Relaxed structures from a DFT study of the etch step *Ga + *NH2 + HF(g) → *Ga-F + NH3(g) (HF turning NH2 into NH3; once the site has reacted with 1 HF) on GaN(10-10), with one F on each top Ga and one H on each top N

They can include metastable forms, forms that only their symmetry keeps from distorting, and reference structures, such as a clean host or a free molecule. Many lattices were held, and may come from another functional. Learned potentials proposed many of the starting structures, and made any amorphous part.

A slab (14 F, 48 Ga, 11 H and 47 N atoms), relaxed in r2SCAN+rVV10 with the first 60 atoms held:
120
Lattice="10.8451 0 0 -4.9375 9.0948 0 0 0 27.5" pbc="T T F"
F 1.775 0.061 6
F 4.566 1.578 6.001
F 7.358 3.093 6.001
F -0.695 4.609 6
F 2.098 6.124 6
F 4.89 7.641 6
H 8.356 1.256 6.646
H 0.303 2.772 6.646
H 3.095 4.287 6.646
H 5.887 5.803 6.646
H -2.166 7.319 6.646
H 0.626 8.835 6.646
Ga 1.409 0.734 7.594
N 8.537 0.923 7.599
Ga 4.201 2.25 7.594
N 0.484 2.439 7.599
Ga 6.993 3.766 7.594
N 3.276 3.954 7.599
Ga -1.06 5.282 7.594
N 6.068 5.47 7.599
Ga 1.732 6.798 7.594
N -1.985 6.986 7.599
Ga 4.524 8.314 7.594
N 0.807 8.502 7.599
Ga 6.811 0.772 8.478
N 3.098 0.953 8.52
Ga -1.242 2.288 8.478
N 5.89 2.469 8.52
Ga 1.55 3.803 8.478
N -2.163 3.984 8.52
Ga 4.343 5.319 8.478
N 0.629 5.5 8.52
Ga -3.71 6.835 8.478
N 3.421 7.016 8.52
Ga -0.918 8.351 8.478
N -4.632 8.532 8.52
Ga 0 0 10.344
N 7.122 0.198 10.312
Ga 2.792 1.516 10.345
N -0.931 1.714 10.311
Ga 5.585 3.032 10.345
N 1.862 3.23 10.311
Ga -2.469 4.547 10.345
N 4.654 4.746 10.312
Ga 0.324 6.063 10.344
N -3.399 6.262 10.312
Ga 3.116 7.579 10.344
N -0.607 7.778 10.311
Ga 5.423 0 11.237
Ga 8.214 1.516 11.238
Ga 0.162 3.032 11.237
Ga 2.954 4.548 11.237
Ga 5.746 6.063 11.238
Ga -2.307 7.579 11.237
N 1.7 0.198 11.264
N 4.492 1.714 11.264
N 7.284 3.23 11.265
N -0.769 4.745 11.264
N 2.023 6.261 11.264
N 4.816 7.777 11.264
Ga 1.397 0.754 13.096
N 8.506 0.959 13.074
Ga 4.203 2.275 13.093
N 0.463 2.466 13.072
Ga 6.974 3.799 13.102
N 3.27 3.987 13.07
Ga -1.075 5.31 13.098
N 6.059 5.521 13.088
Ga 1.72 6.826 13.097
N -2.005 7.022 13.078
Ga 4.485 8.333 13.079
N 0.783 8.534 13.078
Ga 6.807 0.754 14.019
N 3.109 0.941 14.019
Ga 9.591 2.295 13.979
N 5.891 2.479 14.037
Ga 1.566 3.782 13.979
N 8.666 4.008 14.033
Ga 4.354 5.316 14.002
N 0.641 5.489 14
Ga -3.684 6.83 14.041
N 3.412 7.028 14.042
Ga -0.904 8.309 14.031
N 6.193 8.525 13.99
Ga 10.659 0.001 15.744
N 7.083 0.203 15.848
Ga 2.878 1.599 15.805
N 9.879 1.715 15.8
N 1.887 3.213 15.808
N 4.672 4.759 15.823
Ga 0.359 6.033 15.838
N -0.581 7.713 15.841
Ga 5.599 3.066 15.877
Ga -2.457 4.583 15.886
N -3.366 6.329 15.899
Ga 3.07 7.604 15.888
F 1.595 0.247 16.395
N 4.532 1.697 16.75
Ga 0.198 2.955 16.741
N -0.696 4.652 16.687
Ga 8.189 1.504 16.768
N 7.309 3.229 16.77
Ga 2.991 4.517 16.767
Ga 5.769 6.055 16.781
N 2.061 6.201 16.75
N 4.829 7.759 16.758
Ga 0.426 9.038 16.853
Ga -2.109 7.384 17.02
H -0.893 4.972 17.648
H 4.281 2.017 17.695
H 7.126 3.569 17.723
H 1.851 6.554 17.694
H 4.655 8.138 17.699
F -1.667 8.815 18.055
F 8.639 0.824 18.342
F 0.551 2.295 18.332
F 3.346 3.787 18.341
F 1.093 8.302 18.332
F 5.994 5.35 18.389
F -2.012 6.176 18.351

A slab (14 F, 48 Ga, 11 H and 47 N atoms), relaxed in r2SCAN+rVV10 with the first 60 atoms held:
120
Lattice="10.8451 0 0 -4.9375 9.0948 0 0 0 27.5" pbc="T T F"
F 1.775 0.061 6
F 4.566 1.577 6
F 7.358 3.093 6
F -0.695 4.609 6
F 2.098 6.124 6
F 4.889 7.641 6
H 8.356 1.256 6.646
H 0.303 2.772 6.646
H 3.095 4.287 6.646
H 5.887 5.803 6.646
H -2.166 7.319 6.646
H 0.626 8.835 6.646
Ga 1.409 0.735 7.594
N 8.537 0.923 7.599
Ga 4.201 2.25 7.594
N 0.484 2.439 7.599
Ga 6.993 3.766 7.594
N 3.276 3.954 7.599
Ga -1.06 5.282 7.594
N 6.068 5.47 7.599
Ga 1.732 6.798 7.594
N -1.985 6.986 7.599
Ga 4.524 8.314 7.594
N 0.807 8.502 7.599
Ga 6.811 0.772 8.478
N 3.098 0.953 8.52
Ga -1.242 2.288 8.478
N 5.89 2.469 8.52
Ga 1.55 3.803 8.478
N -2.163 3.984 8.52
Ga 4.343 5.319 8.478
N 0.629 5.5 8.52
Ga -3.711 6.835 8.478
N 3.421 7.016 8.52
Ga -0.918 8.351 8.478
N -4.632 8.532 8.52
Ga 0 0 10.345
N 7.122 0.199 10.312
Ga 2.792 1.516 10.345
N -0.931 1.714 10.311
Ga 5.585 3.031 10.345
N 1.862 3.23 10.311
Ga -2.469 4.547 10.345
N 4.654 4.746 10.312
Ga 0.324 6.063 10.345
N -3.399 6.262 10.312
Ga 3.116 7.579 10.345
N -0.607 7.778 10.311
Ga 5.423 0 11.237
Ga 8.214 1.516 11.238
Ga 0.162 3.032 11.237
Ga 2.954 4.548 11.237
Ga 5.746 6.063 11.238
Ga -2.307 7.579 11.237
N 1.7 0.198 11.264
N 4.492 1.714 11.264
N 7.284 3.23 11.265
N -0.769 4.745 11.264
N 2.024 6.261 11.264
N 4.816 7.777 11.264
Ga 1.408 0.763 13.105
N 8.516 0.951 13.069
Ga 4.182 2.274 13.112
N 0.47 2.468 13.064
Ga 6.977 3.774 13.105
N 3.261 3.992 13.066
Ga -1.071 5.309 13.098
N 6.052 5.49 13.07
Ga 1.719 6.838 13.097
N -1.996 7.028 13.077
Ga 4.49 8.327 13.079
N 0.785 8.552 13.083
Ga 6.83 0.764 14.031
Ga -1.225 2.259 13.99
N 5.881 2.469 14.043
Ga 1.548 3.806 13.974
N -2.154 3.969 14.019
Ga 4.351 5.302 14.001
N 0.628 5.518 14.006
Ga 7.156 6.79 13.984
N 3.418 7.022 14.044
Ga -0.917 8.361 14.011
N 6.214 8.499 13.978
N 3.079 0.982 14.093
Ga 5.773 9.046 15.742
N -0.895 1.662 15.796
N 1.828 3.317 15.795
N 4.673 4.725 15.823
Ga 0.371 6.056 15.846
N 7.47 6.195 15.811
N -0.569 7.766 15.822
N 7.148 0.241 15.856
Ga 2.765 1.673 15.94
Ga 5.586 3.015 15.89
Ga 8.399 4.477 15.865
Ga 3.108 7.633 15.886
F -3.169 9.022 16.364
Ga 2.972 4.561 16.743
N -0.713 4.728 16.729
Ga -2.166 7.332 16.726
N 4.886 7.703 16.744
N 4.477 1.662 16.802
N 7.298 3.165 16.776
Ga 5.786 5.994 16.764
N 2.064 6.262 16.758
Ga 0.531 9.073 16.779
Ga 0.158 2.914 16.892
Ga 8.345 1.527 16.961
H 7.131 3.57 17.707
H -0.906 4.982 17.704
H 1.86 6.596 17.708
H 4.68 8.075 17.682
F 1.397 1.828 17.783
H 4.322 2 17.76
F -1.2 2.595 18.211
F 8.357 0.317 18.292
F 3.362 3.928 18.355
F 6.197 5.312 18.35
F 0.717 8.289 18.361
F -2.176 7.195 18.463

A slab (14 F, 48 Ga, 11 H and 47 N atoms), relaxed in r2SCAN+rVV10 with the first 60 atoms held:
120
Lattice="10.8451 0 0 -4.9375 9.0948 0 0 0 27.5" pbc="T T F"
F 1.775 0.061 6
F 4.566 1.577 6
F 7.358 3.093 6
F -0.695 4.609 6
F 2.098 6.124 6
F 4.889 7.641 6
H 8.356 1.256 6.646
H 0.303 2.772 6.646
H 3.095 4.287 6.646
H 5.887 5.803 6.646
H -2.166 7.319 6.646
H 0.626 8.835 6.646
Ga 1.409 0.735 7.594
N 8.537 0.923 7.599
Ga 4.201 2.25 7.594
N 0.484 2.439 7.599
Ga 6.993 3.766 7.594
N 3.276 3.954 7.599
Ga -1.06 5.282 7.594
N 6.068 5.47 7.599
Ga 1.732 6.798 7.594
N -1.985 6.986 7.599
Ga 4.524 8.314 7.594
N 0.807 8.502 7.599
Ga 6.811 0.772 8.478
N 3.098 0.953 8.52
Ga -1.242 2.288 8.478
N 5.89 2.469 8.52
Ga 1.55 3.803 8.478
N -2.163 3.984 8.52
Ga 4.343 5.319 8.478
N 0.629 5.5 8.52
Ga -3.711 6.835 8.478
N 3.421 7.016 8.52
Ga -0.918 8.351 8.478
N -4.632 8.532 8.52
Ga 0 0 10.345
N 7.122 0.199 10.312
Ga 2.792 1.516 10.345
N -0.931 1.714 10.311
Ga 5.585 3.031 10.345
N 1.862 3.23 10.311
Ga -2.469 4.547 10.345
N 4.654 4.746 10.312
Ga 0.324 6.063 10.345
N -3.399 6.262 10.312
Ga 3.116 7.579 10.345
N -0.607 7.778 10.311
Ga 5.423 0 11.237
Ga 8.214 1.516 11.238
Ga 0.162 3.032 11.237
Ga 2.954 4.548 11.237
Ga 5.746 6.063 11.238
Ga -2.307 7.579 11.237
N 1.7 0.198 11.264
N 4.492 1.714 11.264
N 7.284 3.23 11.265
N -0.769 4.745 11.264
N 2.024 6.261 11.264
N 4.816 7.777 11.264
Ga 1.405 0.763 13.103
N 8.516 0.952 13.07
Ga 4.184 2.276 13.107
N 0.468 2.468 13.065
Ga 6.978 3.775 13.106
N 3.259 3.992 13.067
Ga -1.071 5.308 13.099
N 6.051 5.491 13.07
Ga 1.72 6.837 13.098
N -1.997 7.026 13.076
Ga 4.49 8.328 13.08
N 0.786 8.55 13.082
Ga 6.829 0.763 14.032
Ga -1.227 2.26 13.995
N 5.88 2.468 14.041
Ga 1.546 3.804 13.978
N -2.156 3.971 14.022
Ga 4.35 5.303 14.001
N 0.628 5.518 14.009
Ga 7.155 6.791 13.984
N 3.418 7.023 14.044
Ga -0.915 8.357 14.008
N 6.215 8.5 13.981
N 3.081 0.979 14.082
Ga 5.772 9.05 15.745
N -0.9 1.663 15.8
N 1.826 3.308 15.799
N 4.67 4.726 15.822
N 7.469 6.201 15.814
N -0.574 7.766 15.822
N 7.146 0.239 15.856
Ga 2.775 1.673 15.912
Ga 5.583 3.017 15.888
Ga 8.397 4.481 15.869
Ga 0.367 6.056 15.85
Ga 3.107 7.633 15.888
F -3.17 9.049 16.374
Ga 2.969 4.557 16.746
N -0.713 4.726 16.734
Ga -2.174 7.347 16.728
N 4.886 7.704 16.745
N 4.475 1.661 16.796
N 7.292 3.166 16.773
Ga 5.783 5.994 16.764
N 2.063 6.26 16.759
Ga 0.529 9.072 16.779
Ga 0.148 2.912 16.905
Ga 8.34 1.528 16.967
H 7.126 3.57 17.704
H -0.907 4.983 17.709
H 1.86 6.594 17.71
H 4.679 8.075 17.683
F 1.356 1.854 17.831
H 4.311 2.001 17.752
F -1.24 2.596 18.209
F 8.346 0.305 18.289
F 6.2 5.314 18.35
F 3.38 3.931 18.355
F 0.71 8.283 18.359
F -2.19 7.224 18.465
